Simulation summary

a free-standing (101) film of 5 cation layers cut from tetragonal (P42/nmc) HfO2, indexed on a 3.6 × 3.6 × 5.2 Å cell, 2×1 cell, bare; r2SCAN+rVV10 (remark: not checked against measurements); spacing between cation layers 1 and 2 (counted from the surface, mean of both faces) 2.877 Å; spacing between cation layers 2 and 3 (counted from the surface, mean of both faces) 2.925 Å
slab model of the orthorhombic Pca21 ZrO2 (001) surface (free-standing, 8 cation layers), polar axis: c, cell area: 27 Å², H2O uptake: 2 per face per cell, face labels: as-cut polarization; r2SCAN+rVV10 (remark: not checked against measurements; the film left that phase as it relaxed, and what it became depends on the search); spacing between cation layers 1 and 2 (counted from the polarization's positive face) 2.771 Å; spacing between cation layers 2 and 3 (counted from the polarization's positive face) 2.360 Å; spacing between cation layers 3 and 4 (counted from the polarization's positive face) 2.824 Å; spacing between cation layers 4 and 5 (counted from the polarization's positive face) 2.337 Å; spacing between cation layers 5 and 6 (counted from the polarization's positive face) 2.832 Å; spacing between cation layers 6 and 7 (counted from the polarization's positive face) 2.332 Å
a free-standing (201) film of 3 cation layers cut from antipolar orthorhombic (Pbca) Hf0.5Zr0.5O2, indexed on a 10.0 × 5.2 × 5.1 Å cell, Hf and Zr in alternate planes, bare; r2SCAN+rVV10 (remark: not checked against measurements; the film left that phase as it relaxed, and what it became depends on the search); spacing between cation layers 1 and 2 (counted from the face with the higher vacuum level) 1.627 Å; spacing between cation layers 2 and 3 (counted from the face with the higher vacuum level) 1.645 Å